{"formula": "Ge dangling bond (backed by three O) with added OH near the interface of nitrided GeO2 on Ge(001)", "case": "a-GeO2 side of interface 1, d = 5.1 Å", "xc": "HISS", "remark": "one site in one model; the defect moves or rebonds away from this site; the site was built around H, so may be tight; a lower structure may be missing; not checked against measurements", "binding energy of OH (positive for bound) referenced to the free OH radical, EF at the valence-band maximum of Ge [eV]": 4.15}